DFT results

When Co_Nb in NbSi2 (P6222) (rich limits set by the pure elements or spontaneous vacancies, ignoring other compounds) is calculated with optB86b-vdW on r2SCAN geometries (remark: not checked against measurements), the dissolution energy of Co from bulk Co (Nb-rich) is 2.06 eV and the dissolution energy of Co from bulk Co (Si-rich) is 0.46 eV. When interstitially incorporated Mo in amorphous MgAl2O4 (charge +4, Fermi level at mid-gap, mean over cells' lowest sites) is calculated with r2SCAN+rVV10 on r2SCAN geometries (remark: not checked against measurements; a learned potential made the glass), the incorporation energy with respect to bulk Mo is 3.42 eV and the solution energy referenced to the isolated Mo atom is -2.56 eV. We ran optB86b-vdW on r2SCAN geometries on Re_Al in NiAl (Pm-3m) (remark: not checked against measurements) and found that its dissolution energy of Re with elemental bulk Re and Al as reference states is 2.63 eV. We ran RPBE on r2SCAN geometries on Zn_i in NbC (Fm-3m) (remark: not checked against measurements; the ideal crystal is unstable in this method) and found that its heat of solution of Zn from bulk zinc is 7.09 eV.